- orthorhombic CrO3Si (Pnma): r2SCAN+U max. atomic moment 3.12 μB, magnetisation μ0M 0.00 T, E(lowest non-FM order) − E(FM) -15 meV per magnetic atom